Computed values

[PBE] (1 1 0)-oriented fcc titanium surface, thickness t = 10.0 Å: electronic density of states near the Fermi level (within about 0.2 eV) = 1.617 states/eV per atom
[PBEsol] (0 1 0)-oriented TiVO4 surface in Cmmm, no. 65, thickness t = 9.8 Å: electronic density of states near the Fermi level (within about 0.2 eV) = 0.344 states/eV per atom, spin polarisation in the vicinity of the Fermi level = 99.09 %, maximum site-projected spin moment = 1.330 μB
[PBE] HfMoP2 in Imm2, (010) surface, 6.8 Å film: electronic density of states near the Fermi level (within about 0.2 eV) = 0.669 states/eV per atom
[r2SCAN] (10-10)-oriented Mg5Au surface in R32, no. 155, thickness t = 4.6 Å: electronic density of states near the Fermi level (within about 0.2 eV) = 0.511 states/eV per atom
[PBE] Au2Ge2Te5 in P-3m1, (11-20) surface, 8.4 Å film: electronic density of states near the Fermi level (within about 0.2 eV) = 0.429 states/eV per atom
[r2SCAN] Pb (elemental lead), thin (0001)-oriented layer, around 15 Å in thickness: electronic density of states near the Fermi level (within about 0.2 eV) = 0.674 states/eV per atom
[PBE] PtNiGeSi in P21/m, no. 11: electronic density of states near the Fermi level (within about 0.2 eV) = 0.371 states/eV per atom
[RPBE] Ta2NbSi6 in C222, no. 21: electronic density of states near the Fermi level (within about 0.2 eV) = 0.367 states/eV per atom
[vdW-DF-cx] CaBi2, (001) film, about 9 Å thick, with La for the outermost Ca (remark: doubtful): electronic density of states near the Fermi level (within about 0.2 eV) = 0.546 states/eV per atom
[rVV10] NbMoS4 in Cm, no. 8: electronic density of states near the Fermi level (within about 0.2 eV) = 0.557 states/eV per atom
[PBEsol] TiTaC2 in R-3m, (11-20) surface, 4.6 Å film: electronic density of states near the Fermi level (within about 0.2 eV) = 0.551 states/eV per atom
[PBEsol] WZrSi2 in Pmc21 (remark: doubtful: it relaxed to a cell whose proportions differ from the given one's by over 8%): electronic density of states near the Fermi level (within about 0.2 eV) = 0.664 states/eV per atom
[LDA] Heusler ZrCu2Al in Fm-3m, no. 225: electronic density of states near the Fermi level (within about 0.2 eV) = 0.309 states/eV per atom, mean Fermi speed = 7.246 10⁵ m/s
[PBEsol] (11-20)-oriented NbMoN2 surface in P-6m2, no. 187, thickness t = 5.8 Å: electronic density of states near the Fermi level (within about 0.2 eV) = 0.639 states/eV per atom
[PBEsol] (1 0 0)-oriented TiMoC surface in I-4m2, no. 119, thickness t = 6.3 Å: electronic density of states near the Fermi level (within about 0.2 eV) = 0.785 states/eV per atom
[PBEsol] CoNiCdGe in P4mm, (110) surface, 4.0 Å film: electronic density of states near the Fermi level (within about 0.2 eV) = 1.390 states/eV per atom
[LDA] (1 0 0)-oriented GaAl2N2As surface in I-4m2, no. 119, thickness t = 10.1 Å: electronic density of states near the Fermi level (within about 0.2 eV) = 0.117 states/eV per atom
[PBE] RbC8 in P6/mmm, (10-10) surface, 4.3 Å film: electronic density of states near the Fermi level (within about 0.2 eV) = 0.198 states/eV per atom
[PBE] Hf2ZrCN2 in I4/mmm: electronic density of states near the Fermi level (within about 0.2 eV) = 0.252 states/eV per atom
[LDA] (1 0 0)-oriented RuNi surface in C2/m, no. 12, thickness t = 12.5 Å: electronic density of states near the Fermi level (within about 0.2 eV) = 1.289 states/eV per atom
[PBE] dhcp cobalt metal: electronic density of states near the Fermi level (within about 0.2 eV) = 0.917 states/eV per atom, mean Fermi speed = 3.231 10⁵ m/s, spin polarisation in the vicinity of the Fermi level = -66.05 %, maximum site-projected spin moment = 1.715 μB [experiment: Co (phase not stated): ordered moment = 1.71 μB (for Co, net of 3d and 4s parts, neutron diffraction)]
[PBEsol] CoB (cobalt monoboride) in Cmcm, no. 63, (0 1 0)-oriented surface, thickness t = 10.7 Å: electronic density of states near the Fermi level (within about 0.2 eV) = 0.527 states/eV per atom
[PBEsol] hcp Y in P63/mmc, (0001) surface, 13.9 Å film: electronic density of states near the Fermi level (within about 0.2 eV) = 2.320 states/eV per atom
[PBE] (0 1 0)-oriented WMo surface in Cmmm, no. 65, thickness t = 11.2 Å (remark: doubtful): electronic density of states near the Fermi level (within about 0.2 eV) = 0.748 states/eV per atom